Task: estimate the r²SCAN result for Hf$_{Ti}$ in Ti$_2$GaN [P6$_3$/mmc, #194] (on 1 of 16 sublattice sites).
Answer: substitution energy 0.4 eV

Q: What does r2SCAN+D3(BJ) give for vanadium incorporated on the hafnium sublattice (site 1 of 2) in Hf$_2$Ti$_2$S$_5$Se$_3$ [P3m1, #156] (on 1 of 8 sublattice sites)?
A: The lattice constant a is 3.551 Å, the lattice constant c is 23.61 Å, the mean distance from the doped site to its 6 nearest neighbours is 2.488 Å and the change in volume per atom is -1.349 %.

Q: What does LDA give for neutral v$_{In}$ in Sc$_2$VInN [P4/mmm, #123] (30 atoms per supercell, pure elements as reference) (remark: doubtful: it includes the strain energy of another functional's geometry)?
A: The formation energy is 3.7 eV.

Task: estimate the vdW-DF2 result for the (010) surface of EuCl2 [Pnma] (6.6 Å film) (remark: doubtful: it includes the strain energy of another functional's geometry).
Answer: surface energy 0.3 J/m²